First-principles data

CsNa2Cl3·2H2O (space group C2/c), mobile electrons by HSE06+SOC → Seebeck coefficient at 600 K (doping 1e+18 per cm³) -472 μV/K, Seebeck coefficient at 600 K (doping 1e+19 per cm³) -277 μV/K, Seebeck coefficient at 600 K (doping 1e+20 per cm³) -109 μV/K
TiIrZnAl (space group F-43m), mobile electrons by r²SCAN+SOC (remark: The undoped crystal's own electrons and holes change the coefficient by 10 μV/K or more up to 10¹⁹ per cm³ at 600 K and up to 10²⁰ at 900 K, and the second set's often at heavier doping and lower temperature too. Those values, of which some even have their sign reversed, hang on the gap, and on giving electrons and holes the same relaxation time. HSE06 gives these bands a gap of 0.71 eV) → Seebeck coefficient at 600 K (doping 1e+18 per cm³) 66 μV/K, Seebeck coefficient at 600 K (doping 1e+19 per cm³) -182 μV/K, Seebeck coefficient at 600 K (doping 1e+20 per cm³) -337 μV/K, Seebeck coefficient at 600 K (doping 1e+21 per cm³) -166 μV/K
MgBeTe2 (space group Pmn21), holes in the valence band by HSE06+SOC → Seebeck coefficient at 600 K (doping 1e+18 per cm³) 538 μV/K, Seebeck coefficient at 600 K (doping 1e+19 per cm³) 344 μV/K, Seebeck coefficient at 600 K (doping 1e+20 per cm³) 177 μV/K, Seebeck coefficient at 600 K (doping 1e+21 per cm³) 64 μV/K
CaMg5Bi4 (space group P-3m1), holes in the valence band by r²SCAN+SOC (remark: The undoped crystal's own electrons and holes change the coefficient by 10 μV/K or more up to 10¹⁹ per cm³ at 300 K, up to 10²⁰ at 600 K and up to 10²⁰ at 900 K, and the second set's often at heavier doping and lower temperature too. Those values, of which some even have their sign reversed, hang on the gap, and on giving electrons and holes the same relaxation time. r2SCAN usually makes a gap too narrow. HSE06 gives these bands no gap) → Seebeck coefficient at 600 K (doping 1e+18 per cm³) -74 μV/K, Seebeck coefficient at 600 K (doping 1e+19 per cm³) -41 μV/K, Seebeck coefficient at 600 K (doping 1e+20 per cm³) 96 μV/K
BaMgP2O7 (barium magnesium pyrophosphate) (space group P21/c), mobile electrons by r²SCAN+SOC → Seebeck coefficient at 600 K (doping 1e+18 per cm³) -500 μV/K, Seebeck coefficient at 600 K (doping 1e+19 per cm³) -304 μV/K, Seebeck coefficient at 600 K (doping 1e+20 per cm³) -130 μV/K
BaGeN2 (space group Cmce), holes by HSE06+SOC → Seebeck coefficient at 600 K (doping 1e+18 per cm³) 690 μV/K, Seebeck coefficient at 600 K (doping 1e+19 per cm³) 492 μV/K, Seebeck coefficient at 600 K (doping 1e+20 per cm³) 300 μV/K, Seebeck coefficient at 600 K (doping 1e+21 per cm³) 148 μV/K
CaTeO4 (calcium tellurate) (space group Pbcn), holes in the valence band by HSE06+SOC → Seebeck coefficient at 600 K (doping 1e+18 per cm³) 801 μV/K, Seebeck coefficient at 600 K (doping 1e+19 per cm³) 602 μV/K, Seebeck coefficient at 600 K (doping 1e+20 per cm³) 405 μV/K, Seebeck coefficient at 600 K (doping 1e+21 per cm³) 214 μV/K
Zn2SnGeN4 (space group Pmn21), electrons by r²SCAN+SOC → Seebeck coefficient at 600 K (doping 1e+18 per cm³) -334 μV/K, Seebeck coefficient at 600 K (doping 1e+19 per cm³) -155 μV/K, Seebeck coefficient at 600 K (doping 1e+20 per cm³) -50 μV/K